Simulation summary

r2SCAN predicts that a random alloy of Mg0.938Cr0.062S [Fm-3m] has an enthalpy of formation of -1.61 eV per atom.
r²SCAN+rVV10 predicts that a random alloy of Bi1.75Ru0.25Te3 [R-3m] has an enthalpy of formation of -0.21 eV per atom.
r2SCAN gives a random alloy of MgSi0.75Ge0.25N2 [Pna21] an enthalpy of formation of -1.21 eV per atom.
r2SCAN predicts that cubic BaTiO3 [Pm-3m] has an enthalpy of formation of -3.40 eV per atom. In the lab, BaTiO3 (P4mm) shows a formation enthalpy of -397.6 kcal/mol (298 K).
r²SCAN+rVV10 gives CeNCl [R-3m, rhombohedral] an enthalpy of formation of -2.16 eV per atom.
r2SCAN predicts that a random substitutional alloy of Ti₁.₂₅Hf₃.₇₅Si₄ [P4₁2₁2, tetragonal] has an enthalpy of formation of -0.82 eV per atom.
r2SCAN gives a random substitutional alloy of Mn₀.₅Zn₀.₅Se [F-43m, cubic] an enthalpy of formation of -0.88 eV per atom.
r2SCAN gives a random substitutional alloy of Ni₂Hf₀.₂₅Ta₀.₇₅Al [Fm-3m, cubic] an enthalpy of formation of -0.52 eV per atom.
r2SCAN gives a random substitutional alloy of Zn₀.₁₂₅Mg₀.₈₇₅SiP₂ [I-42d, tetragonal] an enthalpy of formation of -0.51 eV per atom.
r2SCAN gives benitoite-type BaSi₄O₉ an enthalpy of formation of -3.10 eV per atom.
r2SCAN predicts that rhombohedral silver bismuth selenide has an enthalpy of formation of -0.32 eV per atom. When AgBiSe2 (P-3m1) is measured, the formation enthalpy is -94.1 kJ/mol (298 K, EMF).
r²SCAN+rVV10 gives LiSn₂BrCl₄ [C2/m, monoclinic] an enthalpy of formation of -1.34 eV per atom.